Calculated properties

- α-quartz SiO2(10-10) with 7.6 vicinal SiOH/nm², band of the O-H stretch of weakly hydrogen-bonded OH bonded to Si (3 modes per cell) at the reacting site before the step O-H* + HfCl4 → O-HfCl3* + HCl, computational cell 1.3 nm² in area: rev-vdW-DF2 (remark: not checked against measurements) IR band intensity per simulation cell (electric field along the surface normal) 24 km/mol
- clean Ir(111) surface, band of the umbrella of CH3 bonded to N (mixed with the antisymmetric deformation of CH3 bonded to Si; 2 modes per cell) at the reacting site before the step SiMe3* → SiMe2* + Me* (earlier: SiMe3(NMe2) dissociates at its bond to NMe2), computational cell 1.0 nm² in area: r2SCAN+rVV10 (remark: not checked against measurements) IR band intensity per simulation cell (electric field along the surface normal) 4.0 km/mol
- β-Si3N4(0001) functionalized with OH at 6.0/nm² and NH at 6.0/nm², band of the Si-O stretch of OH bonded to Si (mixed with the antisymmetric Si-N stretch of NH bonded to two Si; the lower in wavenumber of 2 such; 6 modes per cell), computational cell 1.5 nm² in area: r2SCAN+rVV10 (remark: not checked against measurements) IR band intensity per simulation cell (electric field along the surface normal) 0.0 km/mol
- amorphous InGaZnO4 surface carrying 6.9 × 10¹⁴ OH/cm², band of the O-H stretch of OH bonded to Ga and In (one mode per cell) at the reacting site before the step O-HfCl3* + H2O → O-HfCl2(OH)* + HCl (earlier: HfCl4 binds at O-H and loses Cl as HCl), computational cell 1.2 nm² in area: PBEsol (remark: not checked against measurements; one small patch, and a learned potential made the glass; other bonds also changed, which the equation doesn't show) IR band intensity per simulation cell (electric field along the surface normal) 9.8 km/mol
- hydroxylated monoclinic HfO2(-111), with 2.3 terminal OH and 2.3 bridging OH per nm², band of the bend of OH bonded to Mo (mixed with the Hf-O stretch of O bonded to Hf and Mo; one mode per cell) at the reacting site after the step O-MoO2Cl* + H2O → O-MoO2(OH)* + HCl (earlier: MoO2Cl2 binds at O-H and loses Cl as HCl), 1.3 nm² cell: r2SCAN+rVV10 (remark: not checked against measurements; the product may have lower forms) IR band intensity per simulation cell (electric field along the surface normal) 120 km/mol
- Ge(100)-(2×1), with one SH and one H on each dimer, and every SH on the same side of the row, band of the Ge-S stretch of SH bonded to Ge and Hf (one mode per cell) at the reacting site after the step S-H* + HfCl4 → S-HfCl3* + HCl, 1.3 nm² cell: r2SCAN+rVV10 (remark: not checked against measurements; the product may have lower forms) IR band intensity per simulation cell (electric field along the surface normal) 1.1 km/mol
- Si(100)-2×1 saturated with one OH and one H per dimer (OH groups aligned on one side of the row), band of the O-H stretch of hydrogen-bonded OH bonded to Si (one mode per cell) at the reacting site before the step O-H* + O-MoO2Cl* → (O)2MoO2* + HCl (earlier: MoO2Cl2 binds at O-H and loses Cl as HCl), computational cell 1.2 nm² in area: PBEsol (remark: not checked against measurements; another conformer than in r2SCAN+rVV10) IR band intensity per simulation cell (electric field along the surface normal) 130 km/mol
- Ru(0001)-(2×2)-O (hcp hollow, 1/4 ML), band of the rock of CH3 bonded to Ru (the lower in wavenumber of 2 such; one mode per cell) at the reacting site after the step InMe3 → InMe2* + Me*, computational cell 1.0 nm² in area: r2SCAN+rVV10 (remark: not checked against measurements; the product may have lower forms) IR band intensity per simulation cell (electric field along the surface normal) 1.4 km/mol
- hydroxylated α-Al2O3(0001) with a bridging OH density of 15.3 nm⁻², band of the Al-O stretch of OH bonded to two Al (one mode per cell) at the reacting site after the step O-H* + SiMe2(NMe2)2 → O-SiMe2(NMe2)* + HNMe2, computational cell 1.4 nm² in area: PBEsol (remark: not checked against measurements; the product may have lower forms; less sure, as it couples to atoms that were held) IR band intensity per simulation cell (electric field along the surface normal) 29 km/mol
- bare Mo(110), band of the symmetric stretch of H bonded to Mo and Si (mixed with the antisymmetric stretch of H bonded to Mo and Si; 2 modes per cell) at the reacting site after the step SiH4 → SiH3* + H*, 1.1 nm² cell: r2SCAN+rVV10 (remark: not checked against measurements; the product may have lower forms) IR band intensity per simulation cell (electric field along the surface normal) 20 km/mol
- (10-10) surface of AlN with one NH2 group bonded to each outermost aluminum and one hydrogen atom to each outermost nitrogen, band of the Al-N stretch of NH2 bonded to Al and Hf (2 modes per cell) at the reacting site after the step N-H* + N-Hf(NH2)3* → (N)2Hf(NH2)2* + NH3 (earlier: HfCl4 binds at N-H and loses Cl as HCl, then NH3 replaces the grafted group's Cl with NH2, releasing HCl (three times)), computational cell 0.9 nm² in area: PBEsol (remark: not checked against measurements; the product may have lower forms; rough, from few k-points) infrared intensity per cell, sum of the two in-plane polarizations 320 km/mol
- Si0.5Ge0.5(001)-2×1 (clean), band of the Si-Si stretch of SiH3 bonded to Si (mixed with the motion of the slab's own bonds; one mode per cell) at the reacting site after the step Si2H6(g) → Si2H5* + H* (at the two atoms of one dimer (bare Si and bare Si)), computational cell 2.5 nm² in area: rev-vdW-DF2 (remark: not checked against measurements; the product may have lower forms) IR band intensity per simulation cell (electric field along the surface normal) 0.0 km/mol
- clean W(110) surface, band of the in-plane vibration of H bonded to three W (the lower in wavenumber of 2 such; 2 modes per cell) at the reacting site after the step aniline → NHPh* + H* (aniline dissociates at a bond to H), computational cell 1.1 nm² in area: r2SCAN+rVV10 (remark: not checked against measurements; the product may have lower forms) IR band intensity per simulation cell (electric field along the surface normal) 0.0 km/mol
- clean GaAs(110) slab, band of the symmetric Mo-O stretch of O bonded to Ga and Mo (one mode per cell) at the reacting site after the step MoO2Cl2 → MoO2Cl* + Cl*, computational cell 1.4 nm² in area: PBEsol (remark: not checked against measurements; the product may have lower forms; rough, from few k-points) infrared intensity per cell, sum of the two in-plane polarizations 720 km/mol